Computed values

[HSE06 on r2SCAN geometries] amorphous InGaZnO4 (cooled at 3 K/ps), In atom (bonded to 5 O; to 6 O without the defect; 2.06 Å from the defect) at an O vacancy (charge 0; the missing O was bonded to 3 In; nearest metals In at 1.7 Å, In at 2.1 Å, In at 2.4 Å, Ga at 2.9 Å and Ga at 3.5 Å) (remark: such values missed their lab check, which had only other elements; a learned potential made the glass): ¹¹⁵In nuclear quadrupole coupling constant (C_Q) = -118 MHz